DFT results

Rb₂SiAsP (space group Ima2) by LAK (remark: doubtful: it includes the strain energy of another functional's geometry) => energy of formation -0.57 eV per atom
Na₂Hg₂AsP (space group P4̄m2) by vdW-DF-C09 (remark: doubtful: it includes the strain energy of another functional's geometry) => energy of formation -0.30 eV per atom
Cs₃RbSn₄Bi₄ (space group Cm) by PET-OMat-S (machine-learned potential) => energy of formation -0.28 eV per atom
RuIn₂ (space group P4/mmm) by SCAN+rVV10 => energy of formation -0.14 eV per atom